DFT results

Calculations on half-Heusler SnPtTh (element: Pt) with r²SCAN+rVV10, harmonic yield a lowest optical phonon at Γ (negative if imaginary) by r2SCAN of 112 cm⁻¹, a highest phonon at Γ without the LO shift by r2SCAN of 145 cm⁻¹, a lowest phonon among the waves that double the cell (negative if imaginary) by r2SCAN of 61 cm⁻¹, a most imaginary phonon (negative, or 0 if there is none) by r2SCAN of 0 cm⁻¹, a top of the phonon spectrum by r2SCAN of 163 cm⁻¹ and a mean phonon frequency by r2SCAN of 107 cm⁻¹.
Calculations on VHfSi (space group P4/nmm) with r²SCAN, harmonic yield a lowest optical phonon at Γ (negative if imaginary) by r2SCAN of 116 cm⁻¹, a highest phonon at Γ without the LO shift by r2SCAN of 395 cm⁻¹, a lowest phonon among the waves that double the cell (negative if imaginary) by r2SCAN of 79 cm⁻¹, a most imaginary phonon (negative, or 0 if there is none) by r2SCAN of 0 cm⁻¹, a top of the phonon spectrum by r2SCAN of 396 cm⁻¹ and a mean phonon frequency by r2SCAN of 245 cm⁻¹.